Simulation summary

Within DFT (r2SCAN), 3R-CuGaO2 is found to have a crystal density of 6.30 g/cm³, an energy relative to competing phases of -12 meV atom⁻¹ and a cohesion energy of 4.61 eV per atom. In experiments on it, the density is 6.034 g/cm³ (X-ray).
Within DFT (r2SCAN), Y3N [P6_322, #182] is found to have a crystal density of 4.90 g/cm³, an energy relative to competing phases of 112 meV atom⁻¹, a cohesion energy of 5.15 eV per atom and an electronic density of states at the Fermi level N(E_F) of 0.49 per eV per atom.
Within DFT (LDA), VPtSi [Pnma, #62] is found to have a crystal density of 11.21 g/cm³, an energy relative to competing phases of 14 meV atom⁻¹ and an electronic density of states at the Fermi level N(E_F) of 0.47 per eV per atom.
Within DFT (r2SCAN), Be3WN4 [Pmn2_1, #31] is found to have a crystal density of 6.23 g/cm³, an energy relative to competing phases of -10 meV atom⁻¹ and a cohesion energy of 5.79 eV per atom.
Within r2SCAN+rVV10, Au5SbS4 [P21/c] is found to have a crystal density of 8.99 g/cm³, an energy relative to competing phases of 58 meV atom⁻¹ and a cohesion energy of 3.48 eV per atom.
Within DFT (r2SCAN), Au2RuO3 [C2/m, #12] is found to have a crystal density of 10.57 g/cm³, an energy relative to competing phases of 182 meV atom⁻¹ and a cohesion energy of 4.07 eV per atom.
Zn3VO5 [P2_1, #4] was studied in r2SCAN+U, where its crystal density equals 5.42 g/cm³ and its energy relative to competing phases equals 69 meV atom⁻¹.
Within r2SCAN+rVV10, In3NbS6 [Imm2, #44] is found to have a crystal density of 4.70 g/cm³, an energy relative to competing phases of 16 meV atom⁻¹, a cohesion energy of 4.22 eV per atom and an electronic density of states at the Fermi level N(E_F) of 0.04 per eV per atom.
NiBSb2 [P-4m2, #115] was studied in r2SCAN+rVV10, where its crystal density equals 7.17 g/cm³, its energy relative to competing phases equals 82 meV atom⁻¹ and its electronic density of states at the Fermi level N(E_F) equals 0.41 per eV per atom.
K3P11 [Pbcn] was studied in r2SCAN+rVV10, where its crystal density equals 2.05 g/cm³, its energy relative to competing phases equals -4 meV atom⁻¹ and its cohesion energy equals 3.36 eV per atom.
Fe4Co [I4/mmm, #139] was studied in DFT (r2SCAN), where its crystal density equals 8.12 g/cm³, its energy relative to competing phases equals -6 meV atom⁻¹, its cohesion energy equals 4.79 eV per atom and its electronic density of states at the Fermi level N(E_F) equals 0.41 per eV per atom.
Within r2SCAN+U, CrRhO3 [R3c, #161] is found to have a crystal density of 6.63 g/cm³.
DyAl2PBr6 [Cmcm, #63] was studied in r2SCAN+rVV10, where its crystal density equals 3.57 g/cm³ and its energy relative to competing phases equals 156 meV atom⁻¹.
Mn3AlAs3 [Cm] was studied in r2SCAN+rVV10, where its crystal density equals 5.31 g/cm³, its energy relative to competing phases equals 126 meV atom⁻¹, its cohesion energy equals 3.67 eV per atom and its electronic density of states at the Fermi level N(E_F) equals 0.28 per eV per atom.
Ti2SnO6 [P-42_1m, #113] was studied in r2SCAN+rVV10, where its crystal density equals 5.26 g/cm³, its energy relative to competing phases equals 17 meV atom⁻¹ and its cohesion energy equals 6.26 eV per atom.
Within DFT (r2SCAN), BiVO4 [Ama2, #40] is found to have a crystal density of 5.03 g/cm³ and a cohesion energy of 5.01 eV per atom. In experiments on BiVO4 (pucherite, Pbcn), the density is 6.69 g/cm³.